Q: What does WC give for ZrPtSn (space group F-43m) (+1.5% uniaxial strain along [001])?
A: The volume per atom is 21.3 Å³ per atom.